Crystal, Space group, Theory, Lowest optical-branch frequency at the BZ center (negative for an imaginary mode) [cm^-1]
Zr5Li, P4/mmm, DFT (PBEsol), 56.90